At the the study of a defect (r2SCAN, along one configuration coordinate) level, the point defect As_F in pyrite-type MgF2 shows a width of the defect's emission band at half its height, at 300 K of 0.98 eV and a defect's Huang-Rhys factor of 74.7.
At the the study of a defect (r2SCAN, along one configuration coordinate) level, Cu on Pb's site in Pb5Zr3Ti2O15 [Cm] shows a width of the defect's emission band at half its height, at 300 K of 0.69 eV and a defect's Huang-Rhys factor of 41.0.
At the the study of a defect (r2SCAN+rVV10, along one configuration coordinate) level, the point defect Al_C in C5H7ON3S·3H2O [P-1] shows a width of the defect's emission band at half its height, at 300 K of 0.76 eV and a defect's Huang-Rhys factor of 4.7.
According to the study of a defect (r2SCAN, along one configuration coordinate), the point defect Fe_Ge in GaGeO3 [P-31m] has a width of the defect's emission band at half its height, at 300 K of 0.62 eV and a defect's Huang-Rhys factor of 10.1.
At the the study of a defect (r2SCAN, along one configuration coordinate) level, the point defect Sn_Bi in Bi28Mo2O47 [P1] shows a width of the defect's emission band at half its height, at 300 K of 0.60 eV and a defect's Huang-Rhys factor of 43.4.
According to the study of a defect (r2SCAN, along one configuration coordinate), the point defect Fe_Al in Sr12Al14O33 [I-4] has a width of the defect's emission band at half its height, at 300 K of 0.86 eV and a defect's Huang-Rhys factor of 26.7.
According to the study of a defect (r2SCAN, along one configuration coordinate), the point defect Cu_Al in Al4C2SeS [I-4] has a width of the defect's emission band at half its height, at 300 K of 0.30 eV and a defect's Huang-Rhys factor of 5.1.
According to the study of a defect (r2SCAN+rVV10, along one configuration coordinate), Cr on In's site in In3AlAs4 [P-43m] has a width of the defect's emission band at half its height, at 300 K of 0.25 eV and a defect's Huang-Rhys factor of 8.8.
At the the study of a defect (r2SCAN, along one configuration coordinate) level, the point defect Pt_Hf in Hf2(CN2)N2 [P-3m1] shows a width of the defect's emission band at half its height, at 300 K of 0.65 eV and a defect's Huang-Rhys factor of 119.0.
At the the study of a defect (r2SCAN, along one configuration coordinate) level, the point defect Mg_In in InS [Pnnm] shows a width of the defect's emission band at half its height, at 300 K of 0.44 eV and a defect's Huang-Rhys factor of 23.4.
At the the study of a defect (r2SCAN, along one configuration coordinate) level, the point defect Co_Al in InAl3As4 [P-43m] shows a width of the defect's emission band at half its height, at 300 K of 0.26 eV and a defect's Huang-Rhys factor of 7.9.
At the the study of a defect (r2SCAN+rVV10, along one configuration coordinate) level, N on Se's site in MgCdSe2 [P-4m2] shows a width of the defect's emission band at half its height, at 300 K of 0.32 eV and a defect's Huang-Rhys factor of 10.0.
According to the study of a defect (r2SCAN+rVV10, along one configuration coordinate), the point defect Tl_Cd in Mg2Cd2TeSe3 [C2] has a width of the defect's emission band at half its height, at 300 K of 0.40 eV and a defect's Huang-Rhys factor of 29.6.
At the the study of a defect (r2SCAN, along one configuration coordinate) level, Al on Si's site in Ca3Si2O7 [P21/c] shows a width of the defect's emission band at half its height, at 300 K of 0.72 eV and a defect's Huang-Rhys factor of 22.2.
According to the study of a defect (r2SCAN+rVV10, along one configuration coordinate), the point defect C_O in β-V2O5 has a width of the defect's emission band at half its height, at 300 K of 0.62 eV and a defect's Huang-Rhys factor of 39.0.
According to the study of a defect (r2SCAN, along one configuration coordinate), the point defect W_Cu in CuNbO3 [C2/m] has a width of the defect's emission band at half its height, at 300 K of 0.43 eV and a defect's Huang-Rhys factor of 18.8.
At the the study of a defect (r2SCAN, along one configuration coordinate) level, Cu on Ge's site in GeNb2O6 [C2/c] shows a width of the defect's emission band at half its height, at 300 K of 0.53 eV and a defect's Huang-Rhys factor of 11.0.
At the the study of a defect (r2SCAN, along one configuration coordinate) level, the point defect Ge_P in AgMoO2(PO4) [P21/c] shows a width of the defect's emission band at half its height, at 300 K of 0.64 eV and a defect's Huang-Rhys factor of 22.9.
At the the study of a defect (r2SCAN, along one configuration coordinate) level, N on S's site in rock-salt MgS [Fm-3m] shows a width of the defect's emission band at half its height, at 300 K of 0.59 eV and a defect's Huang-Rhys factor of 29.1.
At the the study of a defect (r2SCAN+rVV10, along one configuration coordinate) level, Sn on As's site in monoclinic As2Se3 [P21/c] shows a width of the defect's emission band at half its height, at 300 K of 0.34 eV and a defect's Huang-Rhys factor of 23.4.
According to the study of a defect (r2SCAN, along one configuration coordinate), Co on C's site in ZnH2C4O4 [C2/c] has a width of the defect's emission band at half its height, at 300 K of 0.67 eV and a defect's Huang-Rhys factor of 6.1.
According to the study of a defect (r2SCAN+rVV10, along one configuration coordinate), the point defect As_Te in MgZn4Te5 [P3m1] has a width of the defect's emission band at half its height, at 300 K of 0.36 eV and a defect's Huang-Rhys factor of 13.4.
At the the study of a defect (r2SCAN, along one configuration coordinate) level, the point defect Rh_Si in NiSi64 [R-3m] shows a width of the defect's emission band at half its height, at 300 K of 0.23 eV and a defect's Huang-Rhys factor of 6.0.
According to the study of a defect (r2SCAN, along one configuration coordinate), Ti on Si's site in Zn2SiO4 [R-3] has a width of the defect's emission band at half its height, at 300 K of 0.65 eV and a defect's Huang-Rhys factor of 15.3.
According to the study of a defect (r2SCAN, along one configuration coordinate), the point defect Y_Ta in Li8TaNb7O24 [R3] has a width of the defect's emission band at half its height, at 300 K of 0.90 eV and a defect's Huang-Rhys factor of 124.7.
At the the study of a defect (r2SCAN, along one configuration coordinate) level, Sc on Ti's site in TiV2O7 [Pa-3] shows a width of the defect's emission band at half its height, at 300 K of 0.61 eV and a defect's Huang-Rhys factor of 9.8.
According to the study of a defect (r2SCAN, along one configuration coordinate), vanadium incorporated on the germanium sublattice in Ag2GeS3 [Cmc21] has a width of the defect's emission band at half its height, at 300 K of 0.26 eV and a defect's Huang-Rhys factor of 7.5.
At the the study of a defect (r2SCAN+rVV10, along one configuration coordinate) level, the point defect P_Se in Ag2SiSe3 [Cmc21] shows a width of the defect's emission band at half its height, at 300 K of 0.18 eV.
At the the study of a defect (r2SCAN, along one configuration coordinate) level, the point defect As_Sn in Cd2SnSiP4 [I-4] shows a width of the defect's emission band at half its height, at 300 K of 0.26 eV and a defect's Huang-Rhys factor of 5.5.
According to the study of a defect (r2SCAN+rVV10, along one configuration coordinate), the point defect Bi_Se in Cd4Se3S [Pmn21] has a width of the defect's emission band at half its height, at 300 K of 0.30 eV and a defect's Huang-Rhys factor of 19.0.
At the the study of a defect (r2SCAN, along one configuration coordinate) level, the point defect Cr_P in β-CdP2 shows a width of the defect's emission band at half its height, at 300 K of 0.32 eV and a defect's Huang-Rhys factor of 13.9.
At the the study of a defect (r2SCAN+rVV10, along one configuration coordinate) level, vanadium incorporated on the indium sublattice in AgHg2InS4 [Cm] shows a width of the defect's emission band at half its height, at 300 K of 0.25 eV and a defect's Huang-Rhys factor of 8.4.